Formula; Symmetry; Method; Remark; Intrinsic thermopower at room temperature with a scattering rate proportional to the density of states [μV K⁻¹]; Intrinsic thermopower at 600 K with a scattering rate proportional to the density of states [μV K⁻¹]; Intrinsic thermopower at 900 K with a scattering rate proportional to the density of states [μV K⁻¹]
SrSn2As2; R-3m; r2SCAN + SOC; The undoped crystal's own electrons and holes change the coefficient by 10 μV/K or more up to 10¹⁹ per cm³ at 300 K, up to 10²⁰ at 600 K and up to 10²⁰ at 900 K, and the second set's often at heavier doping and lower temperature too. Those values, of which some even have their sign reversed, hang on the gap, and on giving electrons and holes the same relaxation time. r2SCAN usually makes a gap too narrow. HSE06 gives these bands a gap of 0.03 eV; 36; 40; 41